Q: What does r2SCAN+rVV10//rev-vdW-DF2 give for the reaction cyclo[CH(O)CHCHCHCHCH]* → cyclo[CCH(O)CHCHCHCH]* + H* on Ru(10-11) (remark: the same calculation in rev-vdW-DF2 missed its lab check)?
A: The activation barrier from the adsorbed reactant is 0.73 eV.

Q: What does RPBE//rev-vdW-DF2 give for the reaction MoCp(CO)2(NO)* → Mo(CO)2(NO)* + (Cp)* on Mo(110) precovered with 1.1 (Cp) per nm² (A = 1.75 nm²) (remark: it may split as it lands; DFT didn't follow the whole path)?
A: The activation barrier from the adsorbed reactant is 2.88 eV.

Q: What does optB88-vdW//rev-vdW-DF2 give for dissociation of adsorbed SiHOC(CH3)(CHC(CH3)(O)) into acac* and SiH* on Rh(211) (acac: acetylacetonate) (remark: the same calculation in rev-vdW-DF2 missed its lab check; a bond is so stretched that an adsorbate may be little more than its pieces)?
A: The activation barrier from the adsorbed reactant is 0.25 eV.